Relaxed structures from a DFT study of Mg on Si's site at the threading edge (a-type) dislocation in SiC (P63mc)

They can include metastable forms and reference structures, such as a clean host or a free molecule. Learned potentials proposed many of the starting structures, and made any amorphous part.

The defect in the dipole's cell (C240MgSi239, charge +2), relaxed in r2SCAN:
480
Lattice="13.9724 -16.1839 0.0157 16.7774 16.1839 -0.0009 0 0 10.0766" pbc="T T T"
Si 7.484 -5.969 0.007
Si 3.007 -3.267 0.008
Si 8.903 -3.329 0.01
Si 11.851 -3.198 0.009
Si 21.286 -2.934 0.025
Si 9.951 -0.524 0.007
Si 19.15 -0.255 0.042
Si 4.052 2.107 0.011
Si 7.653 2.094 0.024
Si 10.853 2.24 0.005
Si 9.011 4.907 0.002
Si 18.179 5.132 0.009
Si 21.185 5.208 0.014
Si 16.614 7.738 0.004
Si 19.648 7.734 0.007
Si 22.727 7.694 0.006
Si 18.168 10.35 0.003
Si 21.199 10.252 0.004
Si 16.808 13.048 0.001
Si 4.81 -0.772 0.077
Si 7.117 -0.802 0.11
Si 23.357 -0.273 0.057
C 14.848 -13.965 1.899
C 13.5 -11.271 1.897
C 16.627 -11.319 1.907
C 10.439 -11.233 1.889
C 8.998 -8.589 1.885
C 12.041 -8.598 1.893
C 15.115 -8.591 1.9
C 18.224 -8.587 1.904
C 21.329 -8.556 1.906
C 7.482 -6.006 1.878
C 10.503 -5.96 1.888
C 13.529 -5.903 1.896
C 16.612 -5.854 1.899
C 19.73 -5.782 1.905
C 22.886 -5.767 1.904
C 5.958 -3.47 1.851
C 8.909 -3.365 1.885
C 3.02 -3.262 1.889
C 11.854 -3.223 1.897
C 14.887 -3.167 1.899
C 18.017 -3.075 1.907
C 21.295 -3.084 1.891
C 24.577 -3.064 1.907
C 7.306 -0.76 1.935
C 4.683 -0.679 1.928
C 1.841 -0.491 1.875
C 10.04 -0.543 1.887
C 12.98 -0.454 1.892
C 15.989 -0.388 1.894
C 26.552 -0.402 1.897
C 29.598 -0.439 1.897
C 23.532 -0.212 1.898
C 18.887 -0.1 1.884
C 4.107 2.096 1.897
C 7.508 2.055 1.905
C 10.781 2.213 1.896
C 13.883 2.3 1.887
C 25.523 2.345 1.877
C 28.527 2.26 1.89
C 16.843 2.415 1.873
C 22.611 2.502 1.879
C 19.732 2.588 1.878
C 5.819 4.807 1.893
C 8.979 4.882 1.902
C 12.103 4.976 1.894
C 15.153 5.046 1.887
C 24.196 5.037 1.88
C 18.153 5.117 1.884
C 21.18 5.146 1.886
C 10.466 7.671 1.893
C 13.557 7.706 1.889
C 16.606 7.724 1.886
C 19.647 7.699 1.884
C 22.722 7.655 1.881
C 21.197 10.22 1.877
C 18.172 10.335 1.885
C 12.043 10.396 1.886
C 15.13 10.383 1.886
C 16.811 13.035 1.888
C 13.75 13.068 1.888
Si 13.222 -14.855 2.524
Si 15.02 -12.185 2.524
Si 11.929 -12.15 2.523
Si 10.505 -9.476 2.525
Si 13.565 -9.491 2.526
Si 16.663 -9.506 2.525
Si 19.783 -9.525 2.523
Si 8.999 -6.852 2.525
Si 5.945 -6.81 2.525
Si 12.028 -6.832 2.526
Si 15.086 -6.79 2.525
Si 18.193 -6.749 2.517
Si 21.312 -6.705 2.516
Si 7.454 -4.291 2.518
Si 4.448 -4.245 2.517
Si 10.421 -4.211 2.524
Si 13.408 -4.119 2.526
Si 16.498 -4.047 2.524
Si 26.114 -3.996 2.526
Si 19.71 -3.921 2.502
Si 22.891 -3.923 2.495
Si 5.983 -1.77 2.514
Si 8.733 -1.624 2.525
Si 3.196 -1.502 2.535
Si 11.576 -1.441 2.526
Si 14.563 -1.383 2.526
Si 17.655 -1.294 2.535
Si 24.897 -1.267 2.491
Si 28.013 -1.341 2.519
Si 5.714 0.977 2.473
Si 9.287 1.175 2.508
Si 2.376 1.256 2.506
Si 12.44 1.321 2.517
Si 15.468 1.395 2.521
Si 26.946 1.373 2.513
Si 23.988 1.474 2.491
Si 18.367 1.582 2.522
Si 4.209 3.909 2.502
Si 7.421 3.889 2.501
Si 10.595 4.016 2.512
Si 13.68 4.092 2.518
Si 25.668 4.102 2.516
Si 16.688 4.176 2.521
Si 19.677 4.312 2.532
Si 22.658 4.252 2.527
Si 8.928 6.713 2.513
Si 12.033 6.778 2.517
Si 15.094 6.819 2.521
Si 24.232 6.778 2.523
Si 18.123 6.855 2.526
Si 21.179 6.864 2.528
Si 19.661 9.425 2.524
Si 10.471 9.493 2.505
Si 13.579 9.492 2.516
Si 16.634 9.479 2.522
Si 18.264 12.084 2.523
Si 15.249 12.152 2.517
Si 17.069 14.808 2.515
Mg 21.576 -1.07 2.598
Si 21.137 1.748 2.59
C 5.961 -1.859 4.329
C 20.786 0.164 4.271
C 13.263 -14.86 4.424
C 11.945 -12.158 4.42
C 15.035 -12.187 4.424
C 10.509 -9.485 4.415
C 13.572 -9.497 4.421
C 16.668 -9.506 4.427
C 19.787 -9.533 4.433
C 8.999 -6.868 4.407
C 5.941 -6.822 4.404
C 12.027 -6.844 4.416
C 15.084 -6.795 4.425
C 18.191 -6.749 4.428
C 21.314 -6.707 4.431
C 4.441 -4.274 4.389
C 7.454 -4.322 4.393
C 10.416 -4.237 4.406
C 13.388 -4.133 4.42
C 16.482 -4.048 4.43
C 26.132 -4.001 4.431
C 19.674 -3.908 4.434
C 22.922 -3.896 4.431
C 8.758 -1.697 4.403
C 3.236 -1.524 4.409
C 11.534 -1.465 4.417
C 14.519 -1.399 4.417
C 28.062 -1.356 4.417
C 17.627 -1.286 4.414
C 24.959 -1.313 4.397
C 5.66 1.057 4.417
C 9.263 1.176 4.424
C 2.411 1.26 4.417
C 12.389 1.307 4.421
C 15.42 1.373 4.42
C 26.983 1.37 4.416
C 24.021 1.513 4.401
C 18.32 1.588 4.418
C 4.213 3.919 4.411
C 7.412 3.863 4.415
C 10.581 4.005 4.416
C 13.662 4.076 4.418
C 25.675 4.1 4.413
C 16.674 4.162 4.417
C 22.651 4.211 4.405
C 19.671 4.292 4.409
C 8.921 6.702 4.417
C 12.026 6.772 4.417
C 15.089 6.809 4.415
C 18.119 6.843 4.41
C 21.176 6.85 4.405
C 24.229 6.763 4.408
C 19.658 9.411 4.402
C 10.471 9.494 4.414
C 13.582 9.486 4.415
C 16.639 9.472 4.409
C 15.27 12.144 4.41
C 18.281 12.073 4.402
C 17.117 14.792 4.41
C 21.095 1.593 4.454
Si 14.884 -13.969 5.048
Si 13.517 -11.276 5.045
Si 16.634 -11.323 5.041
Si 10.457 -11.234 5.047
Si 8.999 -8.594 5.046
Si 12.044 -8.605 5.045
Si 15.115 -8.597 5.045
Si 18.223 -8.602 5.046
Si 21.327 -8.58 5.047
Si 7.478 -6.022 5.045
Si 10.496 -5.976 5.045
Si 13.516 -5.914 5.045
Si 16.596 -5.861 5.047
Si 19.724 -5.827 5.049
Si 5.953 -3.516 5.048
Si 3.045 -3.277 5.037
Si 11.82 -3.241 5.045
Si 14.844 -3.177 5.046
Si 4.794 -0.699 5.004
Si 12.908 -0.47 5.049
Si 15.918 -0.397 5.043
Si 18.918 -0.086 4.985
Si 7.498 2.011 5.041
Si 4.11 2.109 5.024
Si 10.752 2.206 5.041
Si 13.841 2.284 5.046
Si 28.572 2.259 5.048
Si 5.818 4.792 5.031
Si 8.969 4.854 5.028
Si 12.089 4.962 5.036
Si 15.138 5.036 5.043
Si 24.201 5.037 5.048
Si 21.174 5.14 5.049
Si 10.463 7.653 5.034
Si 13.557 7.697 5.038
Si 16.604 7.72 5.043
Si 19.644 7.695 5.045
Si 22.717 7.651 5.046
Si 21.194 10.209 5.043
Si 18.182 10.33 5.039
Si 12.059 10.387 5.036
Si 15.144 10.376 5.038
Si 16.847 13.027 5.037
Si 13.791 13.061 5.034
Si 22.888 -5.808 5.051
Si 8.896 -3.419 5.051
Si 17.961 -3.064 5.056
Si 24.628 -3.073 5.059
Si 7.272 -1.02 5.101
Si 9.966 -0.561 5.065
Si 1.919 -0.5 5.058
Si 26.658 -0.384 5.053
Si 29.67 -0.443 5.055
Si 23.828 -0.134 5.117
Si 16.8 2.404 5.061
Si 25.576 2.363 5.056
Si 22.623 2.497 5.052
Si 19.673 2.603 5.089
Si 18.136 5.115 5.051
Si 21.293 -3.308 5.153
C 14.868 -13.965 6.941
C 13.506 -11.266 6.934
C 16.627 -11.312 6.936
C 10.444 -11.232 6.931
C 9.004 -8.571 6.924
C 12.041 -8.59 6.931
C 15.115 -8.587 6.937
C 18.228 -8.591 6.943
C 21.33 -8.562 6.945
C 7.483 -5.992 6.918
C 10.494 -5.943 6.926
C 13.52 -5.896 6.934
C 16.61 -5.853 6.942
C 19.737 -5.771 6.942
C 22.874 -5.746 6.943
C 5.952 -3.495 6.908
C 3.038 -3.275 6.906
C 8.87 -3.347 6.916
C 11.815 -3.217 6.928
C 14.859 -3.166 6.935
C 17.996 -3.075 6.945
C 24.583 -3.056 6.945
C 21.286 -2.836 6.93
C 5.135 -0.782 6.877
C 6.773 -0.806 6.891
C 2.037 -0.507 6.939
C 9.81 -0.548 6.942
C 12.876 -0.465 6.934
C 15.917 -0.412 6.927
C 26.604 -0.407 6.932
C 29.681 -0.446 6.94
C 18.946 -0.295 6.875
C 23.538 -0.318 6.903
C 4.109 2.113 6.927
C 7.587 2.087 6.938
C 10.798 2.228 6.936
C 13.877 2.295 6.935
C 25.53 2.331 6.933
C 28.547 2.258 6.935
C 16.865 2.369 6.942
C 19.74 2.592 6.935
C 22.627 2.556 6.902
C 5.83 4.788 6.932
C 8.995 4.895 6.924
C 12.109 4.986 6.928
C 15.162 5.038 6.931
C 18.156 5.124 6.928
C 24.205 5.066 6.923
C 21.181 5.184 6.912
C 10.467 7.68 6.928
C 13.562 7.71 6.928
C 16.609 7.733 6.925
C 19.644 7.718 6.918
C 22.722 7.68 6.919
C 21.193 10.229 6.915
C 18.177 10.344 6.918
C 12.044 10.403 6.928
C 15.138 10.392 6.925
C 16.842 13.038 6.92
C 13.77 13.074 6.922
Si 4.579 -2.489 7.548
Si 16.525 -13.113 7.57
Si 13.367 -13.04 7.569
Si 11.998 -10.357 7.567
Si 15.085 -10.39 7.566
Si 18.226 -10.446 7.568
Si 8.969 -10.3 7.567
Si 7.489 -7.702 7.566
Si 10.523 -7.695 7.566
Si 13.568 -7.686 7.565
Si 16.657 -7.678 7.566
Si 19.766 -7.646 7.571
Si 5.955 -5.176 7.566
Si 8.962 -5.09 7.569
Si 11.966 -5.001 7.564
Si 15.018 -4.965 7.565
Si 18.121 -4.896 7.566
Si 21.296 -4.854 7.582
Si 24.484 -4.867 7.57
Si 7.341 -2.544 7.571
Si 10.246 -2.328 7.566
Si 13.254 -2.255 7.563
Si 16.319 -2.197 7.565
Si 26.256 -2.185 7.571
Si 23.071 -2.081 7.567
Si 19.47 -2.046 7.556
Si 3.761 0.341 7.568
Si 8.092 0.336 7.587
Si 0.569 0.45 7.561
Si 11.237 0.452 7.57
Si 14.297 0.516 7.565
Si 28.229 0.495 7.575
Si 17.305 0.596 7.555
Si 25.205 0.583 7.585
Si 20.106 0.899 7.566
Si 22.325 0.869 7.566
Si 5.841 2.919 7.57
Si 9.127 3.087 7.559
Si 12.278 3.193 7.562
Si 27.094 3.198 7.572
Si 15.314 3.263 7.57
Si 24.135 3.346 7.566
Si 18.24 3.399 7.584
Si 21.191 3.499 7.569
Si 7.387 5.757 7.554
Si 10.52 5.855 7.555
Si 13.61 5.922 7.56
Si 16.635 5.984 7.566
Si 19.653 6.008 7.569
Si 22.715 5.974 7.568
Si 21.186 8.522 7.564
Si 8.901 8.571 7.556
Si 12.016 8.598 7.556
Si 15.092 8.62 7.56
Si 18.137 8.603 7.561
Si 19.725 11.166 7.559
Si 13.629 11.291 7.556
Si 16.699 11.27 7.557
Si 18.422 13.906 7.557
Si 15.38 13.966 7.555
C 8.955 -10.301 9.448
C 7.491 -7.691 9.445
C 5.959 -5.147 9.437
C 4.521 -2.475 9.431
C 7.4 -2.503 9.436
C 3.568 0.368 9.436
C 8.293 0.376 9.443
C 17.446 0.61 9.447
C 22.049 0.865 9.445
C 24.099 3.336 9.437
C 18.296 3.396 9.449
C 21.204 3.537 9.433
C 16.653 5.986 9.45
C 19.661 6.019 9.446
C 22.719 5.984 9.443
C 21.191 8.529 9.444
C 18.134 8.608 9.448
C 19.71 11.171 9.448
C 18.369 13.917 9.447
C 15.326 13.974 9.449
C 14.436 -15.722 9.46
C 16.493 -13.104 9.472
C 13.325 -13.033 9.462
C 11.982 -10.352 9.457
C 15.074 -10.382 9.466
C 18.227 -10.442 9.473
C 10.524 -7.69 9.453
C 13.57 -7.676 9.461
C 16.665 -7.669 9.467
C 19.769 -7.62 9.471
C 22.872 -7.59 9.472
C 8.98 -5.074 9.45
C 11.984 -4.985 9.459
C 15.041 -4.951 9.463
C 18.143 -4.881 9.466
C 24.462 -4.853 9.467
C 21.297 -4.793 9.459
C 10.299 -2.303 9.454
C 13.31 -2.238 9.46
C 16.382 -2.185 9.466
C 26.197 -2.176 9.468
C 19.559 -2.055 9.48
C 23.001 -2.071 9.475
C 11.352 0.475 9.452
C 14.399 0.532 9.456
C 28.131 0.499 9.461
C 25.043 0.57 9.452
C 20.414 0.898 9.451
C 5.845 2.881 9.467
C 9.162 3.106 9.466
C 12.323 3.21 9.459
C 27.048 3.2 9.451
C 15.362 3.28 9.451
C 7.389 5.767 9.46
C 10.531 5.872 9.459
C 13.625 5.934 9.454
C 12.013 8.61 9.454
C 15.09 8.627 9.451
C 13.607 11.301 9.45
C 16.681 11.279 9.45
Si 14.821 -13.96 10.086
Si 13.488 -11.259 10.085
Si 16.611 -11.309 10.087
Si 10.428 -11.222 10.083
Si 8.998 -8.561 10.083
Si 12.037 -8.582 10.083
Si 15.11 -8.581 10.084
Si 18.225 -8.589 10.084
Si 21.329 -8.558 10.085
Si 10.503 -5.934 10.083
Si 13.529 -5.884 10.083
Si 16.615 -5.845 10.081
Si 19.734 -5.77 10.082
Si 22.877 -5.749 10.081
Si 5.953 -3.431 10.066
Si 14.892 -3.149 10.083
Si 18.025 -3.059 10.082
Si 24.556 -3.045 10.084
Si 1.908 -0.495 10.069
Si 12.966 -0.447 10.082
Si 16.021 -0.39 10.082
Si 26.512 -0.395 10.087
Si 29.602 -0.436 10.087
Si 13.933 2.31 10.079
Si 25.483 2.338 10.076
Si 28.503 2.267 10.083
Si 16.922 2.386 10.074
Si 22.574 2.546 10.071
Si 19.818 2.576 10.075
Si 5.829 4.785 10.071
Si 12.13 4.997 10.078
Si 15.181 5.053 10.079
Si 24.19 5.07 10.079
Si 10.475 7.685 10.073
Si 13.567 7.719 10.076
Si 12.04 10.409 10.07
Si 15.13 10.398 10.075
Si 13.74 13.082 10.073

The defect in the dipole's cell (C240MgSi239, charge +2), relaxed in r2SCAN:
480
Lattice="13.9724 -16.1839 0.0157 16.7774 16.1839 -0.0009 0 0 10.0766" pbc="T T T"
Si 9.008 -8.552 0.008
Si 7.483 -5.965 0.007
Si 10.503 -5.926 0.007
Si 2.997 -3.273 0.007
Si 8.894 -3.321 0.011
Si 11.844 -3.195 0.008
Si 21.28 -2.94 0.023
Si 9.939 -0.519 0.005
Si 26.494 -0.391 0.017
Si 29.588 -0.437 0.014
Si 4.055 2.1 0.014
Si 7.66 2.096 0.024
Si 21.197 5.21 0.008
Si 16.799 13.046 0.001
Si 13.731 13.084 -0.002
Si 4.791 -0.778 0.079
Si 7.096 -0.797 0.11
Si 19.139 -0.265 0.05
Si 23.327 -0.262 0.057
C 5.946 -3.476 1.849
C 14.855 -13.969 1.901
C 13.51 -11.27 1.899
C 16.636 -11.326 1.908
C 10.458 -11.218 1.891
C 9.011 -8.573 1.886
C 12.049 -8.589 1.893
C 15.12 -8.595 1.9
C 18.227 -8.596 1.903
C 21.333 -8.559 1.906
C 7.481 -6.001 1.878
C 10.502 -5.946 1.889
C 13.528 -5.9 1.895
C 16.607 -5.862 1.897
C 19.724 -5.796 1.902
C 22.88 -5.76 1.906
C 3.006 -3.271 1.888
C 8.893 -3.347 1.887
C 11.844 -3.216 1.896
C 14.876 -3.171 1.897
C 18.001 -3.088 1.902
C 21.271 -3.092 1.888
C 24.554 -3.051 1.911
C 4.657 -0.694 1.927
C 7.264 -0.74 1.944
C 1.823 -0.497 1.877
C 10.021 -0.535 1.885
C 12.967 -0.456 1.89
C 15.981 -0.406 1.893
C 26.521 -0.391 1.906
C 29.578 -0.44 1.901
C 18.984 -0.178 1.899
C 23.541 -0.138 1.91
C 4.122 2.083 1.897
C 7.531 2.059 1.905
C 10.798 2.218 1.894
C 13.902 2.294 1.884
C 28.536 2.265 1.894
C 16.886 2.379 1.869
C 25.554 2.375 1.88
C 19.764 2.557 1.863
C 22.651 2.556 1.875
C 5.83 4.802 1.892
C 8.991 4.883 1.9
C 12.118 4.975 1.891
C 15.176 5.029 1.883
C 18.175 5.094 1.875
C 21.194 5.15 1.881
C 24.223 5.064 1.882
C 10.471 7.673 1.892
C 13.565 7.702 1.887
C 16.615 7.711 1.883
C 19.65 7.694 1.879
C 22.727 7.66 1.881
C 21.192 10.216 1.876
C 18.166 10.329 1.883
C 12.037 10.401 1.888
C 15.127 10.378 1.885
C 16.799 13.031 1.888
C 13.736 13.069 1.89
Si 13.225 -14.856 2.529
Si 15.028 -12.189 2.525
Si 11.94 -12.146 2.528
Si 10.516 -9.464 2.528
Si 13.57 -9.491 2.527
Si 16.667 -9.514 2.525
Si 19.789 -9.531 2.522
Si 5.944 -6.806 2.524
Si 9.002 -6.84 2.526
Si 12.027 -6.825 2.526
Si 15.083 -6.796 2.524
Si 18.189 -6.76 2.515
Si 21.313 -6.709 2.515
Si 7.446 -4.286 2.518
Si 4.437 -4.25 2.517
Si 10.409 -4.197 2.524
Si 13.397 -4.119 2.524
Si 16.486 -4.057 2.519
Si 26.097 -3.987 2.53
Si 19.693 -3.946 2.493
Si 22.872 -3.906 2.502
Si 5.956 -1.782 2.513
Si 8.706 -1.6 2.525
Si 3.174 -1.513 2.534
Si 11.558 -1.433 2.52
Si 14.548 -1.384 2.512
Si 17.648 -1.288 2.492
Si 24.857 -1.267 2.537
Si 27.987 -1.34 2.532
Si 5.756 0.941 2.466
Si 2.383 1.247 2.506
Si 9.304 1.191 2.506
Si 12.453 1.32 2.512
Si 15.489 1.379 2.506
Si 26.955 1.384 2.528
Si 18.422 1.498 2.484
Si 24.024 1.552 2.529
Si 4.22 3.897 2.501
Si 7.434 3.888 2.501
Si 10.608 4.018 2.51
Si 13.696 4.087 2.513
Si 16.715 4.148 2.509
Si 25.693 4.127 2.526
Si 19.705 4.29 2.519
Si 22.689 4.292 2.53
Si 8.935 6.713 2.512
Si 12.04 6.779 2.515
Si 15.105 6.808 2.516
Si 18.135 6.839 2.518
Si 24.248 6.798 2.526
Si 21.184 6.867 2.525
Si 19.657 9.42 2.522
Si 10.467 9.498 2.505
Si 13.576 9.492 2.515
Si 16.633 9.47 2.519
Si 18.252 12.078 2.522
Si 15.237 12.151 2.518
Si 17.05 14.803 2.518
Mg 21.016 -1.073 2.572
Si 21.209 1.782 2.573
C 5.941 -1.869 4.329
C 21.662 0.113 4.346
C 13.272 -14.863 4.428
C 11.957 -12.156 4.423
C 15.044 -12.192 4.425
C 10.521 -9.472 4.418
C 13.575 -9.498 4.422
C 16.672 -9.513 4.427
C 19.791 -9.538 4.432
C 9.002 -6.853 4.408
C 5.939 -6.82 4.404
C 12.024 -6.836 4.417
C 15.078 -6.803 4.424
C 18.187 -6.759 4.426
C 21.312 -6.711 4.43
C 4.429 -4.279 4.389
C 7.446 -4.318 4.393
C 10.404 -4.223 4.406
C 13.376 -4.133 4.418
C 16.464 -4.069 4.426
C 26.111 -3.984 4.434
C 19.657 -3.92 4.428
C 22.903 -3.892 4.436
C 8.73 -1.676 4.404
C 3.216 -1.535 4.408
C 11.516 -1.46 4.415
C 14.491 -1.409 4.409
C 17.574 -1.348 4.39
C 24.88 -1.259 4.423
C 28.027 -1.349 4.425
C 5.689 1.038 4.416
C 9.276 1.186 4.422
C 2.419 1.252 4.418
C 12.405 1.31 4.418
C 15.444 1.369 4.411
C 27.003 1.371 4.424
C 18.38 1.517 4.398
C 21.309 1.543 4.433
C 24.086 1.581 4.42
C 4.224 3.909 4.411
C 7.424 3.864 4.415
C 10.594 4.008 4.414
C 13.678 4.073 4.413
C 16.705 4.135 4.407
C 25.706 4.124 4.42
C 19.72 4.217 4.398
C 22.693 4.271 4.405
C 8.927 6.702 4.416
C 12.032 6.771 4.415
C 15.099 6.797 4.411
C 18.137 6.811 4.404
C 21.178 6.847 4.402
C 24.247 6.79 4.41
C 19.653 9.404 4.4
C 10.468 9.497 4.414
C 13.577 9.487 4.414
C 16.638 9.457 4.407
C 15.257 12.141 4.411
C 18.267 12.066 4.402
C 17.097 14.788 4.412
Si 14.89 -13.974 5.05
Si 13.525 -11.278 5.047
Si 16.642 -11.332 5.041
Si 9.013 -8.577 5.048
Si 12.051 -8.597 5.047
Si 15.117 -8.605 5.045
Si 18.226 -8.611 5.045
Si 21.331 -8.583 5.046
Si 7.476 -6.017 5.045
Si 10.494 -5.963 5.045
Si 13.512 -5.914 5.045
Si 16.588 -5.877 5.045
Si 19.721 -5.84 5.048
Si 22.884 -5.802 5.05
Si 5.941 -3.52 5.049
Si 8.88 -3.403 5.05
Si 3.032 -3.285 5.037
Si 11.809 -3.235 5.044
Si 14.832 -3.187 5.043
Si 4.771 -0.714 5.004
Si 12.885 -0.467 5.048
Si 26.587 -0.388 5.05
Si 23.552 -0.095 5.012
Si 7.513 2.015 5.039
Si 4.122 2.096 5.024
Si 10.763 2.211 5.039
Si 13.853 2.287 5.041
Si 19.779 2.497 5.044
Si 5.826 4.787 5.031
Si 8.978 4.856 5.027
Si 12.101 4.964 5.034
Si 15.158 5.024 5.037
Si 18.176 5.076 5.041
Si 21.195 5.138 5.045
Si 10.467 7.656 5.032
Si 13.563 7.695 5.036
Si 16.617 7.702 5.038
Si 19.649 7.688 5.041
Si 22.723 7.654 5.045
Si 21.189 10.205 5.042
Si 18.176 10.323 5.038
Si 12.051 10.398 5.036
Si 15.141 10.371 5.037
Si 16.834 13.023 5.038
Si 13.776 13.067 5.036
Si 10.476 -11.221 5.051
Si 17.945 -3.11 5.054
Si 24.604 -3.034 5.061
Si 7.237 -0.992 5.091
Si 9.949 -0.554 5.065
Si 1.902 -0.506 5.059
Si 15.847 -0.391 5.051
Si 29.646 -0.446 5.056
Si 18.645 -0.13 5.117
Si 28.58 2.255 5.052
Si 16.832 2.389 5.051
Si 25.608 2.377 5.065
Si 22.719 2.58 5.078
Si 24.239 5.07 5.052
Si 21.276 -3.311 5.152
C 14.873 -13.968 6.943
C 13.515 -11.266 6.936
C 16.634 -11.317 6.936
C 10.459 -11.225 6.935
C 9.014 -8.561 6.926
C 12.047 -8.584 6.933
C 15.119 -8.591 6.937
C 18.232 -8.597 6.942
C 21.335 -8.565 6.944
C 7.482 -5.989 6.918
C 10.493 -5.934 6.926
C 13.519 -5.895 6.934
C 16.607 -5.862 6.94
C 19.735 -5.778 6.94
C 22.873 -5.747 6.942
C 5.944 -3.496 6.909
C 3.028 -3.281 6.905
C 8.861 -3.339 6.915
C 11.808 -3.213 6.927
C 14.852 -3.169 6.932
C 17.987 -3.089 6.941
C 24.571 -3.048 6.95
C 21.273 -2.836 6.929
C 5.12 -0.786 6.877
C 6.759 -0.805 6.892
C 2.026 -0.511 6.94
C 9.801 -0.543 6.943
C 12.867 -0.465 6.932
C 15.907 -0.416 6.927
C 26.591 -0.405 6.936
C 29.669 -0.447 6.942
C 18.942 -0.321 6.9
C 23.543 -0.296 6.897
C 4.115 2.107 6.927
C 7.594 2.088 6.936
C 10.808 2.23 6.933
C 13.892 2.292 6.931
C 25.55 2.337 6.946
C 28.557 2.259 6.94
C 16.888 2.358 6.929
C 19.782 2.56 6.894
C 22.66 2.576 6.924
C 5.837 4.784 6.932
C 9.005 4.895 6.922
C 12.122 4.984 6.925
C 15.178 5.03 6.924
C 18.179 5.106 6.916
C 24.225 5.079 6.928
C 21.193 5.183 6.908
C 10.473 7.68 6.926
C 13.568 7.707 6.926
C 16.618 7.721 6.92
C 19.648 7.713 6.915
C 22.727 7.682 6.918
C 21.19 10.227 6.914
C 18.174 10.338 6.917
C 12.04 10.406 6.929
C 15.137 10.386 6.924
C 16.833 13.034 6.921
C 13.761 13.073 6.926
Si 4.567 -2.494 7.547
Si 16.529 -13.118 7.571
Si 13.373 -13.042 7.571
Si 18.232 -10.452 7.567
Si 12.009 -10.353 7.569
Si 15.092 -10.394 7.567
Si 8.987 -10.289 7.571
Si 7.495 -7.698 7.566
Si 10.53 -7.687 7.567
Si 13.573 -7.686 7.566
Si 16.66 -7.686 7.566
Si 19.77 -7.653 7.57
Si 5.952 -5.177 7.565
Si 8.959 -5.083 7.569
Si 11.965 -4.997 7.564
Si 15.016 -4.97 7.564
Si 18.117 -4.911 7.566
Si 21.296 -4.858 7.58
Si 24.479 -4.858 7.57
Si 7.33 -2.538 7.57
Si 10.237 -2.323 7.565
Si 13.246 -2.255 7.563
Si 16.312 -2.21 7.565
Si 26.246 -2.178 7.572
Si 19.473 -2.085 7.563
Si 23.072 -2.048 7.563
Si 3.75 0.337 7.569
Si 8.081 0.336 7.587
Si 0.557 0.447 7.562
Si 11.228 0.454 7.57
Si 14.282 0.515 7.57
Si 28.212 0.494 7.573
Si 17.274 0.603 7.582
Si 25.174 0.571 7.57
Si 20.125 0.881 7.563
Si 22.345 0.879 7.569
Si 5.846 2.915 7.57
Si 9.134 3.087 7.558
Si 12.288 3.193 7.56
Si 27.106 3.2 7.577
Si 15.33 3.259 7.565
Si 18.275 3.381 7.555
Si 24.167 3.359 7.581
Si 21.215 3.498 7.562
Si 7.394 5.755 7.553
Si 10.528 5.855 7.554
Si 13.622 5.92 7.556
Si 16.654 5.972 7.557
Si 19.668 6.004 7.563
Si 22.729 5.976 7.567
Si 21.189 8.52 7.562
Si 8.905 8.571 7.556
Si 12.02 8.6 7.555
Si 15.099 8.615 7.556
Si 18.141 8.598 7.558
Si 19.72 11.162 7.558
Si 13.626 11.291 7.556
Si 16.695 11.266 7.557
Si 18.412 13.902 7.557
Si 15.37 13.965 7.556
C 7.497 -7.687 9.445
C 5.956 -5.148 9.436
C 4.51 -2.48 9.429
C 7.389 -2.497 9.438
C 3.556 0.365 9.436
C 8.282 0.375 9.443
C 17.447 0.598 9.448
C 20.406 0.886 9.441
C 15.38 3.269 9.446
C 18.314 3.381 9.426
C 24.118 3.352 9.447
C 21.21 3.539 9.426
C 16.668 5.975 9.443
C 19.671 6.016 9.439
C 22.73 5.986 9.443
C 21.195 8.528 9.443
C 15.098 8.621 9.449
C 18.138 8.603 9.445
C 19.706 11.166 9.446
C 16.678 11.275 9.449
C 18.36 13.913 9.447
C 14.425 -15.724 9.461
C 16.498 -13.108 9.473
C 13.331 -13.032 9.464
C 15.082 -10.384 9.467
C 18.234 -10.447 9.472
C 8.971 -10.289 9.451
C 11.994 -10.346 9.459
C 10.532 -7.681 9.454
C 13.577 -7.674 9.461
C 16.669 -7.674 9.466
C 19.773 -7.627 9.469
C 22.876 -7.591 9.472
C 8.978 -5.067 9.451
C 11.985 -4.979 9.458
C 15.04 -4.953 9.461
C 18.14 -4.891 9.464
C 21.295 -4.798 9.457
C 24.458 -4.849 9.469
C 10.292 -2.299 9.454
C 13.305 -2.237 9.458
C 16.376 -2.19 9.463
C 26.186 -2.174 9.472
C 19.551 -2.068 9.474
C 22.987 -2.061 9.483
C 11.345 0.476 9.451
C 14.393 0.527 9.456
C 28.119 0.5 9.465
C 25.033 0.578 9.463
C 22.04 0.884 9.451
C 5.853 2.877 9.467
C 9.172 3.105 9.464
C 12.335 3.208 9.456
C 27.06 3.209 9.456
C 7.398 5.764 9.459
C 10.542 5.87 9.457
C 13.64 5.929 9.451
C 12.018 8.61 9.453
C 13.606 11.3 9.451
C 15.317 13.972 9.451
Si 14.823 -13.963 10.088
Si 13.496 -11.259 10.087
Si 16.617 -11.314 10.088
Si 10.442 -11.214 10.086
Si 12.044 -8.577 10.085
Si 15.114 -8.585 10.084
Si 18.229 -8.596 10.083
Si 21.335 -8.561 10.085
Si 13.529 -5.884 10.082
Si 16.613 -5.853 10.079
Si 19.734 -5.779 10.079
Si 22.877 -5.748 10.083
Si 5.944 -3.432 10.065
Si 14.885 -3.153 10.081
Si 18.019 -3.071 10.078
Si 24.547 -3.037 10.088
Si 1.895 -0.499 10.07
Si 12.956 -0.447 10.081
Si 16.011 -0.397 10.082
Si 10.861 2.242 10.079
Si 13.943 2.307 10.076
Si 25.496 2.347 10.082
Si 28.507 2.268 10.087
Si 16.942 2.374 10.067
Si 19.833 2.567 10.058
Si 22.591 2.563 10.07
Si 5.837 4.78 10.07
Si 9.021 4.906 10.077
Si 12.142 4.995 10.075
Si 15.197 5.044 10.074
Si 18.196 5.119 10.072
Si 24.209 5.084 10.084
Si 10.481 7.685 10.072
Si 13.574 7.716 10.073
Si 16.622 7.73 10.075
Si 19.653 7.732 10.08
Si 22.733 7.697 10.082
Si 21.196 10.25 10.08
Si 18.165 10.345 10.078
Si 12.038 10.413 10.071
Si 15.129 10.395 10.074
